DFT results

harmonic transition-state theory on r²SCAN+rVV10//rev-vdW-DF2 gives the reaction Mo(C6H6)(CO)3* → Mo(cyclo[CCHCHCHCHCH])(CO)3* + H* on Mo(110) precovered with 11.4 O per nm² (supercell area of 1.75 nm²) (remark: the same calculation in rev-vdW-DF2 missed its lab check on clean surfaces' barriers; the layer has a lower arrangement that the search missed; the layer rearranges into a higher form than its reference, and a lower one may exist; any barrier to entering the layer is left out) a log10 of the reaction probability per collision from the gas (300 °C, if the layer doesn't block it) of -2.5.